Calculations on a (0001) slab of trisilicon tetranitride (~7 Å thick) with DFT (PBE) yield an ionisation energy of 5.76 eV.
With DFT (PBEsol), we obtain for As substituting for Se in BeSe (P63mc) (under -3% of biaxial strain in the (0001) plane, 1 in 18) a calculated widest gap in the density of states around EF of 2.301 eV and a calculated energy gap between occupied and unoccupied states of 0.000 eV. Measurements on undoped BeSe (F-43m) find a band gap of 4.0 eV.
Calculations on rhombohedral ordered Ga0.5Al0.5Sb (11-20) (No. 160) (4.3 Å slab) with revPBE+D3(BJ) yield an electron affinity χ of 3.40 eV.
Calculations on a two-dimensional crystal of monoclinic BiSb3Se2Te4 (No. 6) (number of layers: 1) with PBE+D3 yield a calculated direct gap Eg,dir of 1.013 eV.
Calculations on half-Heusler ScPdSb (110) (6.7 Å slab) with r2SCAN meta-GGA yield a workfunction of 3.97 eV.
With PBEsol+D3(BJ), we obtain for N substituting for O in wurtzite MgO (P63mc) (2.78% N) a total magnetic moment per cell of 1 Bohr magnetons and a maximum atom-resolved spin moment of 0.497 Bohr magnetons.
With PBE+D3(BJ), we obtain for monoclinic As4P3I3 (No. 8) an average layer spacing d_avg of 7.063 Å.
Calculations on a neutral missing silicon atom (v_{Si}) in β-lutetium disilicate (33 atoms per supercell, pure elements as reference) with DFT (PBE) yield an energy of formation of 15.54 eV.